Simulation summary

Compound  Symmetry  Case  Method  Remark  ΔE$_{sub}$ [eV]
alpha-quartz SiO$_2$  P3$_2$21  B$_{\mathrm{Si}}$, on 1 of 9 sublattice sites  vdW-DF-C09  doubtful: it includes the strain energy of another functional's geometry  3.32
MgC$_2$  I4/mmm  P$_{\mathrm{C}}$, on 1 of 16 sublattice sites  PET-OMat-S (machine-learned potential)  -  1.29
W4GeSi7  Amm2  Ga substituting for Si (site 3 of 5), 1 in 14  PBEsol  doubtful: it includes the strain energy of another functional's geometry  0.54
Zn$_2$HgSeTe$_2$  I$\bar{4}$m2  Al$_{\mathrm{Hg}}$, on 1 of 5 sublattice sites  PET-OMat-S (machine-learned potential)  -  -0.39